Calculated properties

Task: estimate the r2SCAN-L result for intermetallic SrRh6Sn3Bi (space group P-6m2, #187) (remark: doubtful: it includes the strain energy of another functional's geometry).
Answer: ΔE_f -0.38 eV per atom

Task: estimate the r2SCAN+SOC result for intermetallic PtHg4Cu3 (space group Pmmm, #47) (remark: doubtful: it includes the strain energy of another functional's geometry).
Answer: ΔE_f 0.09 eV per atom